Simulation summary

Task: estimate the DFT-r2SCAN result for BaGeO2 (space group Pbcm).
Answer: ΔEf -2.3 eV/atom

Q: What does LAK give for Cs2RbK6P3 (space group P-3m1)?
A: The ΔEf is -0.3 eV/atom.

Task: estimate the r2SCAN+U result for NiAl2O5 (space group P-1).
Answer: ΔEf -2.3 eV/atom

Task: estimate the DFT-r2SCAN result for W3Al8 (space group C2/m).
Answer: ΔEf -0.2 eV/atom

Task: estimate the DFT-r2SCAN result for AlSi (space group Pmma).
Answer: ΔEf 0.1 eV/atom

Task: estimate the DFT-PBEsol result for YCo2Cu3 (space group P6/mmm).
Answer: ΔEf 0.0 eV/atom

Task: estimate the DFT-r2SCAN result for Cs3NiO2 (space group P42/mnm).
Answer: ΔEf -1.1 eV/atom

Task: estimate the r2SCAN+U+rVV10 result for Pb9Ti5O28 (space group Cmmm).
Answer: ΔEf -1.8 eV/atom

Q: What does DFT-r2SCAN give for Th8PaNi18Ir27 (space group Amm2)?
A: The ΔEf is -0.6 eV/atom.

Q: What does DFT-r2SCAN give for Sr4Ni3C5 (space group C2/m) (spin polarisation off)?
A: The ΔEf is -0.2 eV/atom.

Task: estimate the r2SCAN+U result for CuMn3F8 (space group P1).
Answer: ΔEf -2.7 eV/atom

Task: estimate the DFT-r2SCAN result for MgZr2NbO3N3 (space group R3).
Answer: ΔEf -2.3 eV/atom

Q: What does r2SCAN+rVV10 give for Co3In3P4 (space group P21)?
A: The ΔEf is -0.3 eV/atom.

Task: estimate the DFT-r2SCAN result for Sc11Ag15Ge21 (space group Pmm2) (spin polarisation off).
Answer: ΔEf -0.4 eV/atom

Task: estimate the r2SCAN+rVV10 result for GeV2Se5 (space group Pm).
Answer: ΔEf -0.7 eV/atom

Q: What does DFT-r2SCAN give for Cs2AgScF6 (space group Fm-3m)?
A: The ΔEf is -3.2 eV/atom.

Q: What does DFT-r2SCAN give for CaSi10N14 (space group P3m1)?
A: The ΔEf is -1.1 eV/atom.

Q: What does r2SCAN+rVV10 give for Y2BiO5 (space group P-1)?
A: The ΔEf is -2.9 eV/atom.

Task: estimate the r2SCAN+U result for Ni5GeO4(BO3)2 (space group P21/c).
Answer: ΔEf -1.8 eV/atom

Q: What does r2SCAN+rVV10 give for ZrO(SeO3) (space group P21/c) (spin polarisation off)?
A: The ΔEf is -2.1 eV/atom.

Q: What does r2SCAN+rVV10 give for Mg2(SO4)S (space group P21/c)?
A: The ΔEf is -2.0 eV/atom.

Task: estimate the DFT-r2SCAN result for ordered Sn0.7Ge0.3 (space group P1).
Answer: ΔEf 0.0 eV/atom

Q: What does DFT-PBEsol give for TiWFe3Be (space group P63mc)?
A: The ΔEf is -0.2 eV/atom.

Task: estimate the DFT-r2SCAN result for CuZn2O3 (space group Pm).
Answer: ΔEf -1.3 eV/atom

Task: estimate the r2SCAN+U result for Ni2TaO4 (space group P2/m).
Answer: ΔEf -1.9 eV/atom

Q: What does DFT-r2SCAN give for Sr2AlS3 (space group C2/m)?
A: The ΔEf is -1.9 eV/atom.

Q: What does DFT-r2SCAN give for Tl2PoTe3 (space group C2/m)?
A: The ΔEf is -0.2 eV/atom.

Task: estimate the DFT-HSE06 result for Ba2NbMoO6 (space group P63/mmc).
Answer: ΔEf -2.7 eV/atom

In the lab, HgS (P3121) shows a formation enthalpy of -58.2 kJ/mol (298 K, red form).
Task: estimate the r2SCAN+rVV10 result for cinnabar (HgS) (space group P3121).
Answer: ΔEf -0.2 eV/atom

Q: What does DFT-r2SCAN give for Ta4Si (space group Pbcm)?
A: The ΔEf is -0.3 eV/atom.

Q: What does r2SCAN+U give for ZnPdV2O6 (space group P2/m)?
A: The ΔEf is -1.8 eV/atom.

Task: estimate the DFT-r2SCAN result for GaSi3 (space group C2/m).
Answer: ΔEf 0.0 eV/atom